Calculated properties

## Co(0001) bearing 1.2 terrace I per nm², etch step *Co + *I → CoI(g) (the Co is an adatom, and takes I from the terrace), 0.84 nm² slab cell
r2SCAN+rVV10 results
remark: not checked against measurements
reaction energy (to the adsorbed products, before desorption): 0.02 eV